[ωB97M-V//ωB97X-D3(BJ)] gas-phase dissociation TMDSO⁺ → CH3SiH(O)CH3⁺ (rearranged) + SiHMe2, parent molecule: 1,1,3,3-tetramethyldisiloxane (remark: not checked against measurements): dissociation energy at 0 K = 1.48 eV
[ωB97M-V//ωB97X-D3(BJ)] gas-phase dissociation ZnCl2(OMe2)⁺ → ZnCl(OMe2)⁺ + Cl (remark: not checked against measurements): dissociation energy at 0 K = 0.85 eV
[ωB97M-V//ωB97X-D3(BJ)] the gas-phase dissociation SiH2(NMe3)⁺ → SiH2 + NMe3⁺ (remark: not checked against measurements): dissociation energy at 0 K = 2.43 eV
[ωB97M-V//ωB97X-D3(BJ)] gas-phase dissociation Al(hfac)⁺ → Al⁺ + hfac, hfac: hexafluoroacetylacetonato (remark: not checked against measurements): dissociation energy at 0 K = 3.09 eV
[ωB97M-V//ωB97X-D3(BJ)] breakup of free SbH2(SiH3)⁺ into the SiH3⁺ fragment ion and its neutral partner SbH2 (remark: not checked against measurements): dissociation energy at 0 K = 1.90 eV
[ωB97M-V//ωB97X-D3(BJ)] the gas-phase dissociation CH2ClI⁺ → CH2Cl⁺ + I (remark: not checked against measurements): dissociation energy at 0 K = 1.03 eV
[ωB97M-V//ωB97X-D3(BJ)] gas-phase fragmentation of the rearranged RuI2(CO)4⁺ cation to I⁺ and neutral RuI(CO)4 (remark: not checked against measurements; includes a large, rough spin-orbit shift): dissociation energy at 0 K = 4.46 eV
[ωB97M-V//ωB97X-D3(BJ)] H⁺ elimination from NH2Cl⁺ in vacuum to yield NHCl (remark: not checked against measurements): dissociation energy at 0 K = 7.81 eV